According to DFT-r2SCAN, NbCo2Ni (P4/mmm) (remark: doubtful: the average over energy may be far from the value at the Fermi level itself, and can even change the other way) has a spin polarisation near the Fermi level of -60.26 %. At the DFT-r2SCAN level, Heusler VCo2Al (remark: doubtful: the average over energy may be far from the value at the Fermi level itself, and can even change the other way) shows a spin polarisation near the Fermi level of 88.70 %.